Computed values

tetragonal FePt2Zn (space group I4/mmm, #139) was studied in r²SCAN, where its wavelength of the dip in reflectivity equals 450 nm and its reflectance at the dip equals 53 %.
Within r²SCAN, orthorhombic ScNi6Ge6 (space group Immm, #71) is found to have a Sc 3d contribution to N(E_F) in states per eV per Sc atom of 0.51, a Ni 3d contribution to N(E_F) in states per eV per Ni atom of 0.36, a Ge 4s contribution to N(E_F) in states per eV per Ge atom of 0.020 and a Ge 4p contribution to N(E_F) in states per eV per Ge atom of 0.15.
monoclinic Rb2PmHoS4 (space group P2/m, #10) was studied in r²SCAN+rVV10, where its electron density-of-states effective mass equals 1.1 m_e, its conduction-band effective DOS at 300 K equals 3e+19 per cm³, its energy distance from the lowest conduction band to the next equals 0.01 eV, its hole effective mass equals 0.89 m_e, its hole DOS mass m_dh equals 1.7 m_e and its valence-band effective DOS at 300 K equals 5.6e+19 per cm³.
Within r²SCAN, orthorhombic ordered Hf0.25Zr0.75 (space group Imm2, #44) is found to have a product of resistivity and electron mean free path along the least favourable axis of 16.1 ×10⁻¹⁶ Ω m².
monoclinic Li2PbNpSe4 (space group P2/m, #10) was studied in r²SCAN, where its effective mass of electrons along the crystallographic b axis equals 3.8 m_e.
hexagonal Ho8CoGa3 (space group P63mc, #186) was studied in r²SCAN (remark: metallic, and in good metals electrons carry most of the heat), where its K/G equals 1.88, its longitudinal wave velocity equals 3.42 km s⁻¹, its shear wave velocity equals 1.91 km s⁻¹, its average acoustic velocity equals 2.13 km s⁻¹, its θ_D equals 219 K and its theoretical minimum κ_L equals 0.48 W m⁻¹ K⁻¹.
TaPd2Au6 (space group C2/m) was studied in r²SCAN, where its main component V_zz of the EFG tensor at Ta equals -7.26 ×10²¹ V/m², its η of the EFG at Ta equals 0.15, its Ta quadrupolar coupling magnitude equals 557 MHz, its highest Ta NQR frequency equals 119 MHz, its main component V_zz of the EFG tensor at Pd equals -4.90 ×10²¹ V/m² and its η of the EFG at Pd equals 0.52.
orthorhombic KYHgS3 (space group Cmcm, #63) was studied in HSE, where its computed min. direct gap equals 2.89 eV, its computed E_gap with SO coupling equals 2.86 eV and its computed direct gap E_g,dir with spin-orbit coupling included equals 2.86 eV.